Simulation summary

## monoclinic HfGeO4 (space group C2/c), boron-for-germanium substitution, 1 out of 4
TPSS results
cell spin magnetic moment: 1 Bohr magnetons
maximum local spin moment: 0.164 Bohr magnetons

## rhombohedral TlCaTeI (space group R3m), neutral iodine self-interstitial, supercell size: 28 atoms
rVV10 results
remark: doubtful
cell spin magnetic moment: 0.250 Bohr magnetons
maximum local spin moment: 0.085 Bohr magnetons

## rhombohedral FeBiO3 (space group R3c), lutetium-for-bismuth substitution, 1 out of 8
MS-PBEl results
cell spin magnetic moment: 0.001 Bohr magnetons
maximum local spin moment: 3.924 Bohr magnetons

## Ni2SiO4 spinel, lithium-for-silicon substitution, 1 out of 4
PBEsol results
cell spin magnetic moment: 13 Bohr magnetons
maximum local spin moment: 1.466 Bohr magnetons